Simulation summary

Crystal	Symmetry	System	Functional	Remark	Result
BaTbAgS₃	C2/m, No. 12	-	r2SCAN+rVV10	4f levels left out	computed lowest direct bandgap 1.24 eV
Y4O4S3	Amm2	-	r2SCAN	-	crystallographic density D_x 4.61 g/cm3; E_compound − E_competing phases 27 meV/atom; atomization energy per atom 6.51 eV atom⁻¹
Ta₄NbRe₃	Pmmm, No. 47	-	revTPSS	-	volume 16.3 Å^3/atom
NiGe(BO₃)₂	R3̄, No. 148	(101̄4)-oriented surface	r2SCAN+U	-	surface energy per unit area 0.97 J/m^2